When TaGe2Sb (R3m) (+1% biaxial strain in the (0001) plane) is calculated with r2SCAN+rVV10, the DOS near E_F (about ±0.2 eV) is 0.513 states/eV per atom, the mean Fermi speed is 3.684 10⁵ m/s, the strain-induced change in total energy is 1.718 meV/atom and the mean biaxial stress (tension positive) is 1.345 GPa.